[DFT (PBEsol)] PbTi4O9 (C2): K0 = 78 GPa
[rVV10] VSn2S6 (C2/m): K0 = 38 GPa
[EAM (force field)] Ti2Co3Mg2 (R3m) (remark: doubtful: it relaxed to a cell whose proportions differ from the given one's by over 8%): K0 = 106 GPa
[SevenNet-0 (machine-learned potential)] In3AlNP3 (Amm2): K0 = 68 GPa
[DFT (r2SCAN)] W2FePt9 (P4/mmm): K0 = 273 GPa
[hybrid DFT (HSE06)] BaAl2Ga2O7 (P63/m), under an applied pressure of 4.5 GPa: K0 = 178 GPa
[PET-OMat-S+D3(BJ) (machine-learned potential)] In2TeS4 (C2/m): K0 = 19 GPa
[rVV10] C7H3F2P (P21/m): K0 = 10 GPa
[EAM (force field)] Co2Fe5Ni5 (C2/m) (remark: doubtful: it relaxed to a cell whose proportions differ from the given one's by over 8%): K0 = 146 GPa
[MACE-MPA-0 (machine-learned potential)] TaCo5Zn4 (P4/mmm) (remark: doubtful: the cell is unstable against strain in DFT): K0 = 164 GPa
[PET-OMat-S (machine-learned potential)] Ti4Fe5Ga (P4/mmm): K0 = 176 GPa
[PET-OMAD-S (machine-learned potential)] ordered Cd0.6Zn0.4Te (I-4m2): K0 = 42 GPa
[DFT (PBEsol)] CuInGa4Se8 (P-42m): K0 = 43 GPa
[DFT (r2SCAN)] RbAgC2 (P42/mmc): K0 = 26 GPa
[DFT (PBEsol)] BaSr4La4 (I4/mmm): K0 = 18 GPa
[DFT (PBEsol)] Hf6CuAuAl4 (I4/mmm): K0 = 125 GPa
[DFT (PBEsol)] ZrIr2Pd (P4/mmm): K0 = 263 GPa
[DFT (LDA)] BaMgTe2 (P4/mmm): K0 = 39 GPa
[PET-OMat-S (machine-learned potential)] Pt3Rh2CuAl6 (Cmmm): K0 = 173 GPa
[DFT (r2SCAN)] ordered Hg0.75Mg0.25S0.25Te0.75 (R3m): K0 = 42 GPa
[DFT (PBEsol)] CrS (P63/mmc) (remark: not the ground state): K0 = 93 GPa
[DFT (PBEsol)] Yb6O6SeS2 (P-31m): K0 = 137 GPa
[DFT (r2SCAN)] Co2WGe3 (P-4m2), in the Co2WSi3 lattice: K0 = 269 GPa
[DFT (r2SCAN)] HfPtCuIn (F-43m): K0 = 165 GPa